First-principles data

r2SCAN meta-GGA gives the (010) surface of FeBi2HfO6 in P21/c (6.0 Å film) a maximum spin magnetic moment on a single atom of 3.880 Bohr magnetons.